trigonal Nb₂S₃Se (P3m1) was studied in GFN1-xTB (tight binding), where its electronic density of states near the Fermi level (within about 0.2 eV) equals 1.485 states/eV per atom.